wurtzite GaN, complex formed by a vacant nitrogen site and gallium-site iron (VN–FeGa), N↑ − N↓ equivalent to 5 μB at q = +3 and 4 μB at q = +2, higher-lying local minimum at q = +2 by r2SCAN (remark: one charge would lose its carrier to a band; this method missed its lab check) → (3+/2+) defect level above the top of the valence band -0.35 eV, (3+/2+) defect level below the bottom of the conduction band 2.71 eV